DFT results

crystal  functional  remark  valence offset (film less substrate) [eV]  conduction offset (film less substrate) [eV]
F4̄3m zinc selenide (100) covered by P4₂/mnm magnesium fluoride (100)  r2SCAN+rVV10 with HSE06 band edges  -  -6.20  1.09
I4̄2d copper indium sulfide (101) covered by I4̄2d zinc germanium phosphide (101), coincidence cell 2  r2SCAN+rVV10 with HSE06 band edges  this method missed its lab check  0.38  1.06